Task: estimate the PET-OMAD-S (machine-learned potential) result for Ba₇Sr (Fm-3m).
Answer: ΔH_mix from the Fm-3m end members Sr and Ba 3.662 meV/atom and Voigt-Reuss-Hill Poisson ratio ν_VRH 0.217

Task: estimate the PET-OMAD-S (machine-learned potential) result for BaSr (P4/mmm).
Answer: ΔH_mix from the Fm-3m end members Sr and Ba 5.853 meV/atom